Computed values

Calculations on Ca$_2$SnTe$_3$ in P-3m1, #164 with DFT-HSE06 yield a calculated band gap of 1.77 eV.

With PET-OMat-S (machine-learned potential), we obtain for Ta$_2$NbV$_3$Mn$_6$ in Cmmm, #65 (biaxially strained by +2% in the (010) plane) a volume of 13.5 Å³ per atom.